Simulation summary

Formula	System	Theory	Remark	Result
N₂ adsorbed on the Si-terminated TiSi(210) surface (b < c < a)	-	rev-vdW-DF2	this method missed its lab check	adsorption energy, with more negative values meaning stronger binding -0.69 eV; formation energy (reference species: NH₃(g), H₂(g)) 1.00 eV
TiCl₄ on pristine rutile-type TiO₂(110)	coverage 0.87 per nm², intact	RPBE-D3//r2SCAN+rVV10	not checked against measurements; depends on the slab's thickness; at best metastable, as a reacted form is lower in r2SCAN+rVV10	Ead (negative values indicate attraction to the surface) -0.66 eV